First-principles data

DFT (r2SCAN) gives BaZnGe [P63/mmc] a ρ_calc of 5.52 g cm⁻³, an E_hull (compound itself excluded from the hull) of -52 meV atom⁻¹, an atomization energy per atom of 3.06 eV atom⁻¹ and a DOS(E_F) of 0.17 per eV per atom.